formula & space group & case & theory & result \\
\hline
SnHfSr$_2$O$_6$ & P4/mcc & - & DFT (PBE) & mean electron effective mass 0.46 m_e \\
NiFe$_5$ & Cmmm & at p = 7.5 GPa & SCAN & net magnetic moment 2.35 μB/atom \\